1. α-cristobalite SiO2(101) with 4.9 single silanols per nm², band of the antisymmetric N-C stretch of CH3 bonded to N (the highest in wavenumber of 3 such; one mode per cell) at the reacting site after the step Hf-O-H* + SiH(NMe2)3 → Hf-O-SiH(NMe2)2* + HNMe2 (earlier: HfCl4 binds at O-H and loses Cl as HCl, then H2O replaces the grafted group's Cl with OH, releasing HCl (three times)), 1.6 nm² cell: GGA-PBEsol (remark: such values missed their lab check in r2SCAN+rVV10; the product may have lower forms) vibrational frequency in the harmonic approximation 1204 cm⁻¹
2. amorphous oxide of Ga and Zn in the atomic ratio 1:1, Zn atom (bonded to 3 O; 3.78 Å from the defect) at an O vacancy (charge +2; the missing O was bonded to 3 Ga; nearest metals Ga at 1.8 Å, Ga at 2.2 Å, Ga at 2.5 Å, Zn at 2.9 Å and Zn at 3.8 Å): r²SCAN (remark: not checked against measurements; a learned potential made the glass; includes a lasting rearrangement of the glass; without the cell's charged background, about 0.2 eV higher per unit of positive charge; with the core hole its sign may differ) ΔE_B(Zn 1s, initial state) with respect to the pristine-film Zn average 0.09 eV, initial-state Zn 1s core-level binding energy shift relative to the same atom in the defect-free structure -0.37 eV
3. held-flat layered hexagonal AlN with P on the anion site at 8.33% occupancy, stress-free, Al48P4N44 cell: HSE06 on r2SCAN+rVV10 geometries (remark: not checked against measurements) valence-band-edge shift from the wurtzite phase, referenced to the anions 0.73 eV, ΔE_c relative to wurtzite (anion-aligned) -0.03 eV
4. Ta transport along the Σ11 (113)/[1-10] symmetric tilt grain boundary in face-centred cubic Rh: GGA-PBEsol (remark: the same calculation in r2SCAN missed its lab check) E_m(Ta_Rh–V_Rh) along [1-10] 0.98 eV, E_m(Ta_Rh–V_Rh) along [33-2] 2.08 eV